Computed values

intermetallic PtAl2 [Fm-3m, #225], interstitial Cl, most stable site, Cl next to 3 Pt and 4 Al, host Al displaced off the lattice sites, Cl taken from Cl2 gas; DFT (r2SCAN) (remark: not checked against measurements; a lower, broken-up form of the interstitial isn't counted); energy of solution ΔE_sol (ZPE not included) 2.36 eV; ZPE-corrected solution energy 2.38 eV
TaC (tantalum carbide) [Fm-3m, #225], Al-for-Ta substitution, Δμi ≤ 0 and vacancy E_f ≥ 0 as the only bounds on the rich limits, no limits from other compounds; DFT (r2SCAN) (remark: not checked against measurements); Al impurity formation energy in the Ta-rich limit, referenced to bulk Al 0.69 eV; Al impurity formation energy in the C-rich limit, referenced to bulk Al 0.06 eV
an extra Tl atom in amorphous SiO2, charge 0, mean over cells' lowest sites; DFT (r2SCAN) (remark: not checked against measurements; a learned potential made the glass); dissolution energy relative to bulk Tl 1.76 eV; formation energy with μ_Tl set to the energy of an isolated Tl atom -0.32 eV
W [Im-3m, #229], interstitial N, energetically preferred site, N with 6 neighboring W, referenced to N2 gas; RPBE on rescaled r2SCAN geometries (remark: the same calculation in r2SCAN missed its lab check on heats of solution); energy of solution ΔE_sol (ZPE not included) 1.79 eV; solution energy E_sol with r²SCAN ZPE 1.82 eV
a-SiO2 with OH:Si = 1:6 (Si36O75H6 cell), one H2O molecule, most favorable site in one cell, center to nearest glass atom 2.56 Å before insertion, shortest contact after insertion 1.72 Å for O–H; PBE0-D3(BJ) on r2SCAN+rVV10 geometries (remark: not checked against measurements; the glass is a bond-switching model); binding energy of the dissolved species in the host (free gas as zero, negative if bound) -0.68 eV
an extra Li atom in amorphous La2Si2O7, charge +1, Fermi level at mid-gap, mean over cells' lowest sites; HSE06 on r2SCAN geometries (remark: not checked against measurements; a learned potential made the glass; the glass settled further in some cells); formation energy with μ_Li set to the energy of an isolated Li atom -4.05 eV
intermetallic NiAl [Pm-3m, #221], Fe-for-Ni substitution, Δμi ≤ 0 and vacancy E_f ≥ 0 as the only bounds on the rich limits, no limits from other compounds; PBEsol on r2SCAN geometries (remark: not checked against measurements); Fe impurity formation energy in the Ni-rich limit, referenced to bulk Fe 0.65 eV; Fe impurity formation energy in the Al-rich limit, referenced to bulk Fe -0.47 eV
an extra Mg atom in densified amorphous SiO2, charge +1, Fermi level at mid-gap, mean over cells' lowest sites; HSE06 on r2SCAN geometries (remark: not checked against measurements; the glass is a bond-switching model; charge or spin leaves the guest in some cells); formation energy with μ_Mg set to the energy of an isolated Mg atom -0.95 eV
Co [P6_3/mmc, #194], interstitial H, ferromagnetic state, most favorable site, H–Co coordination number 6, H from gaseous H2; r2SCAN on rescaled RPBE geometries (remark: this functional tends to overestimate metals' moments); energy of solution ΔE_sol (ZPE not included) 0.15 eV; solution energy including RPBE zero-point energy 0.18 eV
extra copper atom in CH2-bridged organosilicate glass (SiCOH) with a CH2 bridge fraction of 0.25, charge state +2, EF at midgap, averaged over the lowest-energy site of each cell; HSE06 on r2SCAN geometries (remark: not checked against measurements; the glass is a bond-switching model; an electronic state is unsure; this method may prefer other sites); formation energy with μ_Cu set to the energy of an isolated Cu atom 2.47 eV
intermetallic AuAl2 [Fm-3m, #225], interstitial O, energetically preferred site, O with 2 neighboring Al, referenced to O2 gas; DFT (r2SCAN) (remark: not checked against measurements); energy of solution ΔE_sol (ZPE not included) -1.86 eV; ZPE-corrected solution energy -1.83 eV
Cu interstitial in a-GeO2, charge state +2, EF at midgap, averaged over the lowest-energy site of each cell; r2SCAN+rVV10 on r2SCAN geometries (remark: not checked against measurements; a learned potential made the glass); dissolution energy relative to bulk Cu 1.09 eV; formation energy with μ_Cu set to the energy of an isolated Cu atom -3.04 eV
intermetallic CoAl [Pm-3m, #221], chlorine trapped by the cobalt vacancy, Cl coordination: 8 Al + 5 Co, vacancy E_f included, Cl ref.: HCl with H2 evolved, Co ref.: pure element; r2SCAN+rVV10 on rescaled r2SCAN geometries (remark: not checked against measurements; run without spin, though r2SCAN would give the crystal moments); energy of solution ΔE_sol (ZPE not included) 5.62 eV; solution energy E_sol with r²SCAN ZPE 5.60 eV
organosilicate glass (SiCOH) with one methyl group to three Si (modelled as Si30C10O55H30), one CO molecule, at one cell's lowest site, centred 3.34 Å from the nearest atom of the undisturbed glass, closest contact C to H 2.93 Å; r2SCAN+rVV10 (remark: not checked against measurements; the glass is a bond-switching model); binding energy of the dissolved species in the host (free gas as zero, negative if bound) -0.28 eV; ZPE correction to E_sol 0.02 eV
Cu [Fm-3m], interstitial Ar, most stable site, Ar takes a site of Cu and pushes that atom out, Ar next to 13 Cu, host Cu displaced off the lattice sites, Ar taken from Ar gas; r2SCAN+rVV10 on rescaled r2SCAN geometries (remark: not checked against measurements; the small cell strains the interstitial, raising its energy); energy of solution ΔE_sol (ZPE not included) 9.37 eV; solution energy E_sol with r²SCAN ZPE 9.40 eV
amorphous SiO2, one triplet O2 molecule, at one cell's lowest site, centred 2.94 Å from the nearest atom of the undisturbed glass, closest contact O to O 2.97 Å; rev-vdW-DF2 on r2SCAN+rVV10 geometries (remark: not checked against measurements; a learned potential made the glass; the search can miss sites where the gas takes an electron or reacts); binding energy of the dissolved species in the host (free gas as zero, negative if bound) -0.21 eV